Simulation summary

According to PBEsol ΔSCF on r²SCAN+rVV10 geometries, a surface Ru atom (bonded to 6 Al and 4 Ru, and to O and N of the adsorbate; 0.1 Å above the adsorbate-free surface's top heavy atom) beside intact adsorbed Co(CO)3(NO) on pristine RuAl(110) (adsorbed at a surface density of 1.00 × 10¹⁴ per cm²) (remark: its lab check passed, but had no case like this; its calibration, in a metal, may not carry over; at best metastable, as a reacted form is lower) has a BE(Ru 3d5/2) relative to the Fermi edge with single-line experimental calibration of 279.12 eV. At the RPBE ΔSCF on r²SCAN+rVV10 geometries level, a surface Ru atom (bonded to 9 Ru, and to Br and Hf of the adsorbate; 1.2 Å below the adsorbate-free surface's top heavy atom; one of 2 alike) beside intact adsorbed HfBr4 on Ru(0001) with a quarter monolayer of atomic oxygen adsorbed at hcp hollows in a (2×2) arrangement (adsorbed at a surface density of 0.99 × 10¹⁴ per cm²) (remark: its lab check passed, but had no case like this; partly dissociated, with a bond stretched by over 18%; a bond of the surface opens) shows a BE(Ru 3d5/2) relative to the Fermi edge with single-line experimental calibration of 279.79 eV and a XPS chemical shift of Ru 3d5/2 from the substrate component of -0.21 eV. At the HSE06 ΔSCF on r²SCAN+rVV10 geometries level, a Ru atom (in C9H10O2Ru; bonded to 8 C) of reacted RuCpEt(CO)2 (inserted into a surface Si-N bond) on amorphous Si3N4 with areal densities of 4.3 × 10¹⁴ NH2/cm² and 4.3 × 10¹⁴ NH/cm² (adsorbed at a surface density of 0.86 × 10¹⁴ per cm²) (remark: its lab check passed, but had no case like this; one small patch, and a learned potential made the glass; the surface is metastable, as it has a lower form; its calibration, in a metal, may not carry over; other products may be lower; less sure for a transition metal in a compound) shows a binding energy E_b of the ruthenium 3d5/2 level with respect to the vacuum level of the surface without adsorbates (calibrated to one measured line) of 284.46 eV. At the r²SCAN ΔSCF on r²SCAN+rVV10 geometries level, a Ru atom (bonded to 6 C, and to N of the surface) of intact adsorbed (benzene)(1,3-cyclohexadiene)ruthenium on pristine TiN(100) (adsorbed at a surface density of 0.86 × 10¹⁴ per cm²) (remark: its lab check passed, but had no case like this; partly dissociated, with a bond stretched by over 18%; its calibration, in a metal, may not carry over; less sure for a transition metal in a compound) shows a BE(Ru 3d5/2) relative to the Fermi edge with single-line experimental calibration of 280.02 eV.